According to DFT-LDA, BaZnOTe (space group P63mc) has a m_h* (harmonic average over directions) of 0.316 m_0.

At the MS0 level, InGaAl2Sb4 (space group P-42m) shows a m_h* (harmonic average over directions) of 0.126 m_0.

At the HSE06 hybrid DFT level, SrH4O2Br2 (space group C2/m) (remark: doubtful) shows a m_h* (harmonic average over directions) of 2.397 m_0.

At the DFT-LDA level, Zr2Pt2GeSn (space group R3m) shows a m_h* (harmonic average over directions) of 0.421 m_0.

At the DFT-LDA level, AlIn2GaTe2SeS (space group Cm) shows a m_h* (harmonic average over directions) of 0.282 m_0 and an In3GaTe2SeS–Al3GaTe2SeS mixing energy (Cm endmembers as reference) of 2.845 meV atom⁻¹.

At the SCAN+rVV10 level, Cs2ThCl4IBr (space group Cm) (remark: doubtful) shows a m_h* (harmonic average over directions) of 4.806 m_0.

At the r2SCAN meta-GGA level, NaAg2TlCl6 (space group R3) (remark: doubtful) shows a m_h* (harmonic average over directions) of 2.052 m_0.

At the DFT (PBEsol) level, InGaAlP3 (space group Pmm2) shows a m_h* (harmonic average over directions) of 0.259 m_0, a shear modulus (VRH average) of 42.26 GPa, a VRH-averaged elastic modulus E of 107.6 GPa, a Poisson's ratio (Hill) of 0.273 and a theoretical Vickers hardness (H_v, empirical model) of 6.381 GPa.

According to DFT (PBEsol), CsRbLu2O4 (space group P-6m2) has a m_h* (harmonic average over directions) of 1.427 m_0, a shear modulus (VRH average) of 51.03 GPa, a VRH-averaged elastic modulus E of 129.3 GPa, an elastic modulus C11 of 203.4 GPa and an elastic modulus C12 of 57.16 GPa.

At the PBEsol+D3(BJ) level, AgBi2PO6 (space group P2/m) (remark: doubtful: the gap is so narrow that the bands may be inverted) shows a m_h* (harmonic average over directions) of 1.469 m_0.

At the SCAN level, Mg3ZnSTe3 (space group Pmm2) shows a m_h* (harmonic average over directions) of 0.496 m_0.

At the r2SCAN+D3(BJ)-ATM level, CaMgC3 (space group Pmn21) shows a m_h* (harmonic average over directions) of 1.168 m_0 and a highest Gamma-point phonon wavenumber of the calculated cell of 1783 cm⁻¹.

At the mBEEF level, Sn2Bi2STe4 (space group R3m) shows a m_h* (harmonic average over directions) of 0.274 m_0.

At the DFT (PBEsol) level, Pb3Zn2SeSTe3 (space group Cm) shows a m_h* (harmonic average over directions) of 0.686 m_0, a shear modulus (VRH average) of 10.69 GPa, a VRH-averaged elastic modulus E of 27.93 GPa, a highest Gamma-point phonon wavenumber of the calculated cell of 323.1 cm⁻¹, a Pb3Zn2S2Te3–Pb3Zn2Se2Te3 mixing energy (Cm endmembers as reference) of -2.722 meV atom⁻¹ and a Poisson's ratio (Hill) of 0.306.

According to WC, InY2AlN4 (space group I-4) (remark: doubtful) has a m_h* (harmonic average over directions) of 1.989 m_0.

At the DFT (PBEsol) level, AuAlI4 (space group I-4) (remark: doubtful) shows a m_h* (harmonic average over directions) of 0.681 m_0.